Calculated properties

* the gas-phase dissociative electron attachment e⁻ + ZnBrI → ZnBr + I⁻: r2SCAN-D4//ωB97X-D3(BJ) (remark: not checked against measurements) thermodynamic energy threshold E_thr at 0 K 0.20 eV
* bare W(110), Mo(CO)6 adsorbed on a full inhibitor layer of 1,3-dimethylimidazol-2-ylidene (bound by IMe → C5H7N2* + ½ H2; 3.4 per nm²), 1.48 nm² cell: r2SCAN+rVV10 (remark: not checked against measurements) molecular E_ads, negative for exothermic adsorption -0.55 eV
* Al(N(CH₃)₂)Cl* on Al-terminated RuAl(100): rev-vdW-DF2 shortest adsorbate-to-substrate Al–Ru bond distance 2.41 angstrom, shortest bond between an Al atom of the adsorbate and an Al atom of the surface 2.66 angstrom, shortest adsorbate-to-substrate N–Al bond distance 2.06 angstrom, Al–N bond distance in the adsorbate 1.94 angstrom, C–N bond distance in the adsorbate 1.48 angstrom, Al–Cl bond distance in the adsorbate 2.16 angstrom
* transition state of the gas-phase oxidative addition Rh(acac) + NH3 → RhH(acac)(NH2), triplet path; acac: acetylacetonate: ωB97X-D3(BJ) N···H separation in the bond undergoing cleavage 1.54 angstrom, N-H Mayer bond order (breaking bond) 0.37, incipient Rh–N bond distance 1.94 angstrom, Mayer bond order (MBO) of the Rh–N bond being formed 0.83, incipient Rh–H bond distance 1.59 angstrom, Mayer bond order (MBO) of the Rh–H bond being formed 0.68
* gaseous WCl5(OH2)⁺, singlet, cation of: aquapentachlorotungsten: ωB97X-D3(BJ) (remark: a structure keeps a stray imaginary mode) charge on the W atom from Hirshfeld population analysis (HPA) 0.62 e, minimum Hirshfeld charge on a single Cl atom -0.01 e, most positive stockholder (Hirshfeld) charge of any Cl atom 0.11 e, Hirshfeld charge on the aqua ligand 0.29 e
* the reaction Si2H6* → SiH3SiH2* + H* on Si-terminated PtSi(011) (axes b < a < c): RPBE//rev-vdW-DF2 (remark: the reactant is unbound in this method, so this means little) activation energy (Ea) relative to the adsorbed reactant state 0.28 eV
* Mg-substituted polar orthorhombic HfO₂ with Mg on 3.12% of cation sites and 1.56% of the O sites vacant to compensate it, 0% biaxial strain relative to the polar phase's (001) plane, lowest-energy orientation for this phase, one Hf₃₁MgO₆₃ SQS cell: DFT (LDA) (remark: not checked against measurements) total energy relative to the ferroelectric orthorhombic (Pca2_1) film 0.0 meV per formula unit
* non-crystalline InGaZnO₄, Zn atom (bonded to 4 O; to 5 O without the defect; 3.48 Å from the defect) at an O vacancy holding one H (charge +1; as H on metal; the missing O was bonded to 1 In, 1 Ga and 2 Zn; nearest metals Ga at 1.9 Å, Zn at 2.3 Å, Zn at 2.4 Å, In at 2.5 Å and Zn at 3.2 Å): HSE06 on r2SCAN geometries (remark: such values missed their lab check; a learned potential made the glass) ⁶⁷Zn C_Q 12.8 MHz
* NbS (niobium(II) sulfide) in P6̄m2, DFT-r2SCAN optimised crystal structure: HSE06 + Boltzmann transport with a constant relaxation time (remark: the same calculation in r2SCAN missed its lab check on Hall coefficients for a constant mean free path) initial slope dρ_H/dB of the ordinary Hall resistivity for B ∥ a at 295 K (negative if electron-like) -0.834 ×10⁻¹⁰ m³/C, low-field ordinary Hall coefficient RH at 295 K for B ∥ c -1.94 ×10⁻¹⁰ m³/C, directionally averaged low-field Hall coefficient R0 at T = 295 K -1.20 ×10⁻¹⁰ m³/C
* hydroxylated m-HfO₂(1̄11) surface (OH coverage: 2.3 nm⁻² terminal, 2.3 nm⁻² bridging), band of the O-H stretch of hydrogen-bonded OH bonded to two Hf (the lower in wavenumber of 2 such; one mode per cell) at the reacting site after the step O-H* + HfI4 → O-HfI3* + HI, simulation cell of 1.3 nm²: DFT-PBEsol (remark: such values missed their lab check in r2SCAN+rVV10; the product may have lower forms) band position (harmonic approximation) 2523 cm⁻¹
* amorphous Al2O3 with 7.2 OH per nm², reaction [C3H4F3S]* + MoO2Cl2 → Cl* + [C3H4F3S]MoO2Cl at a full inhibitor layer of CF3C2H4SH (bound by CF3C2H4SH + OH* → C3H4SF3* + H2O; 2.7 per nm²), 1.11 nm² cell: rev-vdW-DF2//r2SCAN+rVV10 (remark: not checked against measurements; one patch of a glass that a learned potential made; the slab has a lower form) net reaction energy with reactants and products at infinite separation -0.06 eV
* gas-phase dissociative ionization e⁻ + AlMe(OMe) → AlMe⁺ + OCH3 + 2 e⁻: r2SCAN-D4//ωB97X-D3(BJ) (remark: not checked against measurements) thermodynamic energy threshold E_thr at 0 K 11.04 eV
* aqueous reaction Hf(OH)₃-OSi(OH)₃ + H₃PO₄ (Hf–O cleavage, Hf silicate cluster model), 1 M etchant, 3 more waters treated explicitly, bond from the metal to the incoming group forms first: LC-ωPBE-D3(BJ)/SMD//B3LYP-D4 (remark: this method missed its lab check; the metal has fewer neighbors than in many solids, so may react far more easily than its film; the metal may hold too few waters; ωB97M-V's barriers on metals are below measured ones; forms with a further bridge, which can be much lower, were left out) Δ‡G at 25 °C (greatest increase from the reactants or any preceding local minimum, counting those off the path) 60.1 kJ/mol, log10 of the reaction rate per bond in 1/s from the Eyring equation at 25 °C with 1 M etchant 2.3
* gas-phase protolysis MoO2Cl2 + (CH3)2NNH2 → MoO2(CH3N(CH3)NH)Cl + HCl: PBE0-D3(BJ)//ωB97X-D3(BJ) (remark: the same calculation in ωB97M-V missed its lab check on transition metals' reaction enthalpies) molar reaction enthalpy ΔrH at T = 298 K -1.9 kJ/mol
* Zn(C₂H₅)(acac)/Ni(111), acac: acetylacetonate: r2SCAN+rVV10//rev-vdW-DF2 (remark: the same calculation in rev-vdW-DF2 missed its lab check; some starts fell apart, so it may be short-lived) energy of adsorption (negative = exothermic) -2.47 eV, E_form using solid Zn and CH₄, H₂O and H₂ gases as references 5.40 eV
* vacancy-compensated Gd-doped HfO₂ (monoclinic, P21/c) with 6.25% Gd on cation sites and 1.56% vacancies on O sites, 0% biaxial strain relative to the polar phase's (001) plane, lowest-energy orientation for this phase, one Hf₃₀Gd₂O₆₃ SQS cell: DFT-r2SCAN (remark: not checked against measurements) smallest of the three pseudocubic lattice parameters 5.049 angstrom, middle pseudocubic lattice parameter 5.267 angstrom, longest pseudocubic lattice parameter 5.311 angstrom
* silicon dangling bond with back bonds to two oxygen atoms and one silicon atom near the interface of SiO₂ with Si₀.₇₅Ge₀.₂₅(110) strained to match the silicon lattice, 1.4 Å into the amorphous SiO2 from interface 1, total charge 0, reaction: Si-H + H′2 → Si-H′ + HH′: DFT-HSE06 (remark: one path at one site in one model; this method missed its lab check) reactant-state energy measured from the neutral passivated site and a gas-phase H₂ molecule at infinite separation 0.52 eV, ETS − [E(neutral passivated site) + E(H₂, gas)] 2.50 eV, final-state energy EFS measured from the neutral passivated site and gas-phase H₂ at infinite separation 0.09 eV
* Nb₂N (niobium subnitride) in P3̄1m, N-site Co, energetically preferred site among the inequivalent ones: PBEsol on r2SCAN geometries (remark: not checked against measurements) heat of solution of cobalt (references: bulk Co, N₂) 5.71 eV
* amorphous In-Ga-Zn oxide (In:Ga:Zn = 2:2:1), In atom (bonded to 4 O; 2.52 Å from the defect) at interstitial H (charge -1; as H on metal; nearest metals Ga at 1.6 Å, In at 2.5 Å, Zn at 3.3 Å, Zn at 3.3 Å and In at 3.3 Å): DFT-r2SCAN (remark: not checked against measurements; a learned potential made the glass; usually not the lowest form at this charge; without the cell's charged background, about 0.2 eV higher per unit of positive charge; with the core hole its sign may differ) In 1s binding energy shift in the initial-state approximation, relative to the In mean in the pristine film -0.07 eV, change in the atom's initial-state In 1s binding energy on introducing the defect 0.04 eV
* isolated Co adatom on 2 ML of pseudomorphic Co on Cu(100): RPBE (remark: the same calculation in r2SCAN+rVV10 missed its lab check on metal adatoms; the added element's arrangement is assumed) adsorption energy relative to the free atom (negative = bound) -3.681 eV
* gas-phase dissociative electron attachment e⁻ + toluene → Ph⁻ + CH3: r2SCAN-D4//ωB97X-D3(BJ) (remark: not checked against measurements) thermodynamic energy threshold E_thr at 0 K 3.16 eV
* Ni2CuSn in Fm-3m, r2SCAN structure: r2SCAN + spin-orbit coupling (remark: the lattice has imaginary phonons at 295 K in one or more functionals) Fermi velocity averaged over the Fermi surface 6.78 ×10⁵ m/s
* rock salt magnesium monoxide, Mg-site Sn, in the q = +2 charge state: DFT-r2SCAN Sn displacement from the ideal lattice site 0.00 angstrom
* amorphous In-Ga-Zn-O (In:Ga:Zn = 4:2:3), O atom (bonded to 2 In and 2 Zn; 3.64 Å from the defect) at interstitial H (charge +1; as a hydroxyl; nearest metals Zn at 2.4 Å, Zn at 2.5 Å, Ga at 2.6 Å, In at 2.7 Å and In at 2.8 Å): LAK on r2SCAN geometries (remark: such values missed their lab check; a learned potential made the glass) C_Q(¹⁷O) 2.11 MHz
* gas-phase dissociation GaCl(OiPr)⁺ → Ga(OiPr)⁺ + Cl: ωB97M-V//ωB97X-D3(BJ) (remark: not checked against measurements; the ion is at best metastable) dissociation energy D_0 3.52 eV
* Mo(OH)* + H* → Mo* + H₂O* on Mo(111): r2SCAN+rVV10//rev-vdW-DF2 (remark: this method puts whole depositions too far uphill) ΔrE for separately adsorbed species 1.56 eV
* Ge(111), with one H on each top Ge atom, etch step (*Ge)SiHF2 + HCl(g) → *GeH + SiHClF2(g) (HCl breaking the last Si-Ge back bond), 1.25 nm² cell: HSE06-D3(BJ)//r2SCAN+rVV10 (remark: its k-points omit Γ, so the gap may be too wide) calculated gap between the highest occupied and lowest unoccupied levels of the thin slab before reaction, including surface states 1.82 eV, vacuum-referenced highest occupied eigenvalue of the slab prior to the step -5.07 eV, vacuum-referenced lowest unoccupied eigenvalue of the slab prior to the step -3.26 eV, calculated gap between the highest occupied and lowest unoccupied levels of the thin slab at the TS, including surface states 1.82 eV, calculated E_LUMO − E_HOMO of the reacted thin slab (surface states counted, any gas product removed) 1.82 eV, vacuum-referenced energy of the slab's highest occupied state after reaction and desorption of any volatile product -4.87 eV
* oxygen vacancy (V_O) in amorphous indium gallium zinc oxide with In:Ga:Zn = 10:1:1, averaged over 7 O sites, each coordinated by 4 In: DFT-HSE06 (remark: a learned potential made the glass; probably too shallow; leaves out levels buried in the valence band; some of its traps are shallow in r2SCAN, and may ionise in a larger cell) occupied defect-state KS energy minus CBM energy, charge 0 -0.82 eV
* amorphous In2O3, In atom (bonded to 5 O at 2.05 to 2.32 Å), defect-free, quenched sample 2: r2SCAN with semicore states (remark: such values missed their lab check, which had only other elements; a learned potential made the glass; the sign means little, as η is near 1) ¹¹⁵In nuclear quadrupole coupling constant (C_Q) 346 MHz
* amorphous oxide of Ga and Zn in the atomic ratio 1:1, O atom (neighbours Ga at 1.86 Å (which has 3 O), Ga at 1.89 Å (4 O), Zn at 2.02 Å (4 O); 3.23 Å from the defect) at an O vacancy holding one H (charge 0; as H on metal; the missing O was bonded to 2 Ga and 1 Zn; nearest metals Zn at 1.8 Å, Ga at 1.9 Å, Ga at 2.1 Å, Zn at 3.4 Å and Ga at 3.5 Å): LAK on r2SCAN geometries (remark: not checked against measurements; a learned potential made the glass; this form is never the stable one in HSE06) A_iso(¹⁷O) -50.6 MHz, smallest-magnitude ¹⁷O A-tensor principal component -41.3 MHz, ¹⁷O hyperfine principal value (intermediate in magnitude) -41.5 MHz, ¹⁷O hyperfine principal value (largest in magnitude) -68.9 MHz
* one V atom on free-standing monolayer 1H-WS2 with two neighbouring S vacancies in the upper face: HSE06+rVV10 on r2SCAN+rVV10 geometries (remark: the same calculation in r2SCAN+rVV10 missed its lab check) −ΔE_ads at the most stable site, relative to the free atom 3.72 eV, transition-state energy for penetration relative to the free atom -0.10 eV, energy of the lowest-energy site referenced to the adatom on the pristine sheet -2.20 eV, energy relative to an adatom on the pristine sheet at the transition state for passing through 1.42 eV
* PtAl in P213, free-standing 1.09 nm diameter [111] nanowire, 54 atoms per repeat, as Al27Pt27, 300 K, current along the wire, by projection on atomic spheres: DFT-r2SCAN (remark: partly reconstructed from the ideal cut; the k-mesh may miscount a channel) fraction of the ballistic conductance carried by undercoordinated atoms 80.0 %